Compound; Space group; Case; Method; Result
K2HgSiTe4; I-42m; -; the study of doping limits (r²SCAN+rVV10, against HSE06's band edges); "p-type Fermi level limit above Ev 0.32 eV; depth of the n-type pinning level below the bottom of the conduction band -0.06 eV"
ThB2C; R-3m; (0001) surface; r²SCAN; surface energy 2.01 J m-2